- bare Mo(110), band of the symmetric Mo-C stretch of C bonded to three Mo and O (one mode per cell) at the reacting site after the step W(CO)6 → W(CO)5* + CO*, 1.1 nm² cell: r2SCAN+rVV10 (remark: not checked against measurements; the product may have lower forms) out-of-plane IR intensity per cell 0.0 km/mol
- polar orthorhombic (Pca21) HfO2 with uncompensated vacancies on 1.56% of the O sites, (001) film at 0% biaxial strain, Hf32O63 cell, uniform polarization reversal through the tetragonal structure: GGA-PBEsol (remark: the same calculation in r2SCAN+rVV10 missed its lab check; real films switch at far lower fields) intrinsic coercive field from the maximum slope of the switching path, forward 17.9 MV/cm, homogeneous-switching coercive field from the path's steepest slope, backward 17.9 MV/cm
- 2H-aluminum nitride, B–Y defect pair (B_{Al}–Y_{Al}), charge -1, spin 1/2, about Cs symmetry, nucleus: Al with 4 N at 1.89 to 1.92 Å, 3.13 Å from the atom with the most spin, mean of 2 alike: PBEsol on HSE06 geometries (remark: the isotropic part lacks core polarization) isotropic hyperfine parameter a for ²⁷Al 42.3 MHz, ²⁷Al anisotropic hyperfine constant b (A∥ = a + 2b) 1.81 MHz
- reaction 3 Ni(s) + Al(CH3)3(g) → Ni3Al(s) + 3/4 C(s) + 9/4 CH4(g): rev-vdW-DF2 (remark: this method missed its lab check, putting depositions too far uphill) reaction energy (electronic) -3.02 eV, reaction free energy ΔG(T = 200 °C, p_i = 1 bar for each gas) -3.35 eV, reaction free energy ΔG(T = 300 °C, p_i = 1 bar for each gas) -3.42 eV, reaction free energy ΔG(T = 400 °C, p_i = 1 bar for each gas) -3.49 eV
- ZrSiO4 (zirconium silicate) (I41/amd), Fe replacing Si (Fe_{Si}): r²SCAN no. of unpaired electrons for defect charge +2 2, no. of unpaired electrons for defect charge +1 3, no. of unpaired electrons for defect charge 0 4, no. of unpaired electrons for defect charge -1 5, no. of unpaired electrons for defect charge -2 4, Fe site-projected magnetic moment inside the PAW augmentation sphere, defect charge +2 1.31 Bohr magnetons
- TiN (Fm-3m), adsorbed atomic Cu on the (100) surface, unreconstructed, with the step along [010], on the vicinal (501) surface with terraces 10.5 Å wide, one Cu per 8.4 Å of step, with Cu in the terrace's middle, bonded to 2 Ti of the terrace: r2SCAN+rVV10 on rescaled PBEsol geometries (remark: not checked against measurements) energy relative to the most stable terrace site 0.00 eV
- hexagonal lanthanum oxide, Hf–vacancy defect pair (Hf_{La}–V_{O}), charge -2, spin 3/2, on the O site with 4 La at a mean 2.39 Å, about C3v symmetry, nucleus: Hf with 3 O at 2.02 Å, part of the defect, 3.41 Å from the atom with the most spin: HSE (remark: hardly checked against measurements for such a metal; the ground state is unsure; the isotropic part lacks core polarization) principal component of A(¹⁷⁷Hf) with the smallest absolute value -83.0 MHz, ¹⁷⁷Hf HFC principal value A_ii (second largest in magnitude) -87.8 MHz, ¹⁷⁷Hf principal hyperfine coupling constant (largest in magnitude) -87.8 MHz
- AlF3 (aluminum fluoride), recoiling F atom, α-AlF3, recoil atom with 2 Al neighbours, 176 atoms, 0 K, launched along [-0.81 -0.19 1 0.1] at 79° to the nearest bonded neighbour, passing 0.8 Å from the F atom 3.3 Å along the track, one 35.7 eV trajectory: r²SCAN (remark: not checked against measurements) highest potential energy of any trajectory frame, referenced to the ideal crystal 24.60 eV
- solid In(C8H18PS2)3 (C8H18PS2 has SMILES CC(C)CP(=S)([S-])CC(C)C), molecular solid, R-3, 2 f.u. per primitive cell: rev-vdW-DF2 (remark: this method missed its lab check on differences between like compounds) ΔZPE of sublimation -2.3 kJ/mol
- the second transition state in the aqueous cleavage of the Si-Si bond of SiH2(SiH3)-SiH3 (a cluster model of silicon) by OH⁻, 4 further explicit waters, etchant at 1 mol/L, associative path; at this point: Si-Si breaks: ωB97M-V/SMD//B3LYP-D4 Wiberg index of the scissile Si–Si bond to the leaving group 0.05, IAO partial charge of the central Si 0.83 e, IAO charge on the leaving Si -0.29 e
- oxygen vacancy in amorphous gallium–tin oxide (Ga:Sn atomic ratio 1:1): HISS (remark: a learned potential made the glass; leaves out levels buried in the valence band; some of its traps are shallow in r2SCAN, and may ionise in a larger cell) σ of the occupied KS defect level over sites, charge 0 0.60 eV
- amorphous La2Hf2O7, reaction Hf-O + H2 → Hf-H + H-O of one molecule with one Hf-O bond, at one 1.98 Å bond picked for a low transition state, with the attacked Hf bonded to 6 O, and the leaving O to 1 Hf and 2 La at angles of 106° and 128° to the bond: r2SCAN+rVV10 (remark: a learned potential made the glass; other bonds change too; the attacked bond doesn't fully break; the energy may include a settling of the glass) change in zero-point energy on reaction (from the free molecule and the empty glass) 0.23 eV
- vacuum-separated Hf0.5Zr0.5O2 (-111) slab containing 6 cation layers and constructed from the monoclinic structure (space group P21/c), alternate Hf and Zr planes, no passivation, 1 Be for Hf and 1 V_O per 44 Å² of cell area, dopants in the innermost layers: r2SCAN+rVV10 (remark: not checked against measurements) E_sol per Be (wurtzite BeO → monoclinic HfO2) 3.270 eV per Be, vacuum-level step change abs(ΔE_vac(doped) − ΔE_vac(undoped)) 0.35 eV
- clean (100) surface of MnO, reaction Mn* + AlCl3(g) → [1 Al in Mn's place, with 1 Cl adsorbed]* + MnCl2(g) at a top Mn atom (originally bonded to 5 O), cell area 1.35 nm²: r2SCAN+rVV10 (remark: not checked against measurements) conversion energy ΔE_conv -1.10 eV
- restructured form of amorphous SiO2 with F, one impact of a neutral 5 eV O atom, perpendicular impact on a slab at 0 K, lateral offsets of 0.56 Å from F lying 1.4 Å below the uppermost host atom and 0.92 Å from Si lying 2.3 Å below it, depth negative above that atom: r2SCAN molecular dynamics (remark: one trajectory, not a mean; a learned potential made the glass) depth of the projectile at t = 1.2 fs -1.40 Å, depth of the projectile at t = 9.3 fs -0.78 Å, depth of the projectile at t = 17.8 fs -0.15 Å, depth of the projectile at t = 32.7 fs 0.53 Å, depth of the projectile at t = 47.7 fs 1.14 Å, depth of the projectile at t = 64 fs 1.38 Å
- interstitial hydrogen near the interface between Al2O3 and Ge(001), 4.6 Å into the amorphous Al2O3 from interface 1, the upper (001) face of Ge against Al2O3, bonded to 1 O at charge +1, bonded to 2 Al at charge -1: HSE (remark: one site in one model; one charge is only metastable; includes a wider rearrangement of the stack; this method missed its lab check) +1/-1 CTL with respect to the VBM of Ge 2.00 eV, separation of the Ge conduction-band bottom from the +1/-1 charge-state transition level, E_CBM − ε -1.34 eV, thermodynamic transition level ε(+1/-1) relative to the valence band maximum of amorphous Al2O3 4.27 eV, depth of the (+1/-1) defect level below the conduction band edge of amorphous Al2O3 1.17 eV
- the reaction Al(CH3)3I* → Al(CH3)3* + I* on Al-terminated Al3Ta(110) precovered with 8.6 C per nm², 1.4 nm² cell: harmonic transition-state theory on r2SCAN+rVV10//rev-vdW-DF2 (remark: the same calculation in rev-vdW-DF2 missed its lab check on clean surfaces' barriers; the surface itself rearranges; the layer rearranges into a lower form than its reference; an adsorbate has partly split; the layer has a lower arrangement that the search missed; counts from the reactant's rearranged layer; may include a further rebuilding of the surface; the saddle is mainly another motion than the bond's breaking) log10 k_fwd (s⁻¹) at 200 °C 11.2, log10 k_fwd (s⁻¹) at 300 °C 11.4, log10 k_fwd (s⁻¹) at 400 °C 11.6
- Nb2N (diniobium nitride) (P-31m), La replacing Nb (La_{Nb}), chemical potentials bounded by the elemental phases or spontaneous vacancy formation, competing compounds not considered: RPBE on r2SCAN geometries (remark: not checked against measurements) La impurity formation energy in the Nb-rich limit, referenced to bulk La 2.61 eV, La impurity formation energy in the N-rich limit, referenced to bulk La 1.39 eV
- O-site F dopant in amorphous InGaZnO (In/Ga/Zn = 3/2/1), average of 3 substituted O sites with 2 In and 2 Ga neighbors: HSE (remark: a learned potential made the glass; not checked against measurements; some of its traps are shallow in r2SCAN, and may ionise in a larger cell) (+/-) transition level below the conduction band -0.74 eV
- diamond-cubic germanium, Si–H defect pair (Si_{Ge}–H_{i}), at the measured lattice, charge 0, spin 1/2, about C3v symmetry, nucleus: Si with 1 H at 1.59 Å and 3 Ge at 2.37 to 2.38 Å, part of the defect, 3.32 Å from the atom with the most spin: HSE (remark: this charge is never the stable one; probably depends on the cell's size; the isotropic part lacks core polarization) ²⁹Si A-tensor principal component of least magnitude -127 MHz, median-magnitude eigenvalue of A(²⁹Si) -127 MHz, ²⁹Si HF tensor principal value A_ii (largest in magnitude) -200 MHz
- monoclinic ZrO2 (P21/c), Cl on O's site next to Nb on Zr's site, charge 0, spin 1, on the O site with 3 Zr at a mean 2.09 Å, about C1 symmetry, nucleus: O with 2 Zr at 2.04 to 2.08 Å and 1 Nb at 2.16 Å, 2.16 Å from the atom with the most spin: PBEsol on HSE06 geometries ¹⁷O A_iso 2.76 MHz, uniaxial hyperfine constant b of the oxygen-17 nucleus (A∥ = a + 2b) -1.24 MHz, C_Q(¹⁷O) -1.92 MHz, Voronoi spin population of the atom 0.059 electrons
- amorphous As2Se3 network, one H2O molecule, at the bottleneck of one simulation cell, centered 2.07 Å from the nearest atom of the unperturbed glass, shortest guest–host contact H···Se 2.15 Å: transition-state theory on r2SCAN+rVV10 (remark: not checked against measurements; a learned potential made the glass; one of the path's saddles is unconfirmed, so the barrier may be too low; a lower path may be missing; uncertain by an order of magnitude or more; a real film may be far more permeable) log10(P in mol/m/s/Pa) for the given cell, dilute-gas regime, 200 °C -20.4, log10(P in mol/m/s/Pa) for the given cell, dilute-gas regime, 400 °C -18.9
- initially bare m-WO3(001) after adsorption of 1.8 HBr/nm², cell area 1.08 nm²: HSE06//r2SCAN+rVV10 change in vacuum level on surface modification, aligned to the potential in the slab interior -0.01 eV
- hexagonal gallium nitride, Be–Be defect pair (Be_{Ga}–Be_{Ga}), charge-state-specific ground-state geometry: HSE (remark: the pair may not be bound; not checked against measurements) relaxation volume (charge state -2, electron reservoir at the VBM) -13.1 Å^3, V_rel (q = -2, E_F = CBM) -25.3 Å^3, linear strain dependence of the formation energy under in-plane biaxial tension on (001), defect charge -2, Fermi level pinned at the valence band edge 298 meV/%, lowest slope of formation energy vs. tensile strain among defect orientations, uniaxial stress along [100], charge -2, Fermi level at the valence band maximum 98 meV/%, max. dE_f/dε over orientations (uniaxial stress ∥ [100], tensile ε > 0, q = -2, E_F = E_VBM) 103 meV/%